Computed values

According to DD-PBE0 on HSE06 geometries, La-site Y next to La-site Y in hexagonal La2O3 (charge -1, spin 1/2, about C1 symmetry, nucleus: La with 7 O at 2.35 to 2.89 Å, with the most spin) (remark: the defect's images may have set the spin's place; the isotropic part lacks core polarization) has a ¹³⁹La isotropic hyperfine coupling constant of -6.74 MHz and an anisotropic ¹³⁹La hyperfine coupling constant b (A∥ = a + 2b) of 6.18 MHz.